First-principles data

- HfMn6Ge6 in #191, P at infinite dilution: r2SCAN (remark: it replaces Ge; with a chemical potential of 0.0 eV for the replaced atom) heat of solution from its element -0.63 eV
- YNi4As2 in #136, Al at infinite dilution: r2SCAN (remark: it replaces Ni; with a chemical potential of 0.0 eV for the replaced atom) heat of solution from its element -0.32 eV
- chalcopyrite CuInSe2 in I-42d, dilute W solute: r2SCAN (remark: it replaces In; with a chemical potential of -1.78 eV for the replaced atom) heat of solution from its element 1.51 eV
- Mn2Al3 in #213, Cu at infinite dilution: r2SCAN (remark: it replaces Al; with a chemical potential of -0.16 eV for the replaced atom) heat of solution from its element -0.18 eV
- FeB-type TiSi, dilute B substitutional on Si: r2SCAN (remark: with a chemical potential of -0.59 eV for the replaced atom) heat of solution from its element -0.05 eV
- NiAs-type AuSn, Ru at infinite dilution: r2SCAN (remark: it replaces Au; with a chemical potential of -0.21 eV for the replaced atom) heat of solution from its element 0.01 eV
- TiGeSi in #15, Sb at infinite dilution: r2SCAN (remark: it replaces Si; with a chemical potential of -0.27 eV for the replaced atom) heat of solution from its element 0.46 eV
- L12 MnNi3, Pt at infinite dilution: r2SCAN (remark: it replaces Ni; with a chemical potential of -0.11 eV for the replaced atom) heat of solution from its element -0.57 eV
- white tin (Sn), Zn at infinite dilution: r2SCAN (remark: it replaces Sn) heat of solution from its element 0.38 eV, change of volume -12.0 Å³ per solute atom, strongest binding with a neighbouring vacancy 0.00 eV
- ZrRh in Pnma, dilute Cu solute: r2SCAN (remark: it replaces Rh; with a chemical potential of -1.72 eV for the replaced atom) heat of solution from its element -0.23 eV
- Hf2TiN2 in #12, Si at infinite dilution: r2SCAN (remark: it replaces N; with a chemical potential of -3.84 eV for the replaced atom) heat of solution from its element 1.83 eV
- C38-type MnAlGe, V at infinite dilution: r2SCAN (remark: it replaces Mn; with a chemical potential of -0.49 eV for the replaced atom) heat of solution from its element -0.68 eV
- VGe2 in #180, As at infinite dilution: r2SCAN (remark: it replaces Ge; with a chemical potential of 0.0 eV for the replaced atom) heat of solution from its element 0.00 eV
- WCo7 in #187, Sn at infinite dilution: r2SCAN (remark: it replaces W; with a chemical potential of 0.0 eV for the replaced atom) heat of solution from its element 0.11 eV
- Pd7Se2 in #14, Hf at infinite dilution: r2SCAN (remark: it replaces Se; with a chemical potential of -0.8 eV for the replaced atom) heat of solution from its element -2.55 eV
- Nb4CuSi in P4/mcc, dilute Pd solute: r2SCAN (remark: it replaces Cu; with a chemical potential of -0.03 eV for the replaced atom) heat of solution from its element -0.28 eV
- DyFeC2 in Amm2, dilute Si solute: r2SCAN (remark: it replaces Fe; with a chemical potential of 0.0 eV for the replaced atom) heat of solution from its element 0.98 eV
- ZrRhSn in #190, Si at infinite dilution: r2SCAN (remark: it replaces Sn; with a chemical potential of -0.77 eV for the replaced atom) heat of solution from its element -1.12 eV
- BaIr2Al9 in P6/mmm, dilute Mn solute: r2SCAN (remark: it replaces Ir; with a chemical potential of -3.04 eV for the replaced atom) heat of solution from its element -0.47 eV
- C15 TiCo2 in #227, Si at infinite dilution: r2SCAN (remark: it replaces Co; with a chemical potential of 0.0 eV for the replaced atom) heat of solution from its element -1.39 eV
- ordered NiGe0.75Si0.25 in #11, Ga at infinite dilution: r2SCAN (remark: it replaces Si; with a chemical potential of -0.53 eV for the replaced atom) heat of solution from its element -0.44 eV
- Ti8AlC4 in #87, Co at infinite dilution: r2SCAN (remark: it replaces Al; with a chemical potential of -0.95 eV for the replaced atom) heat of solution from its element 0.44 eV
- WGe2 in #62, La at infinite dilution: r2SCAN (remark: it replaces W; with a chemical potential of 0.0 eV for the replaced atom) heat of solution from its element 2.39 eV
- NbS in #187, Si at infinite dilution: r2SCAN (remark: it replaces S; with a chemical potential of -2.21 eV for the replaced atom) heat of solution from its element -1.52 eV